DFT results

At the HISS level, intermetallic Au3Cu5Sn8 (P-3m1) shows a density of states within about 0.4 eV of the Fermi level of 0.277 states/eV per atom.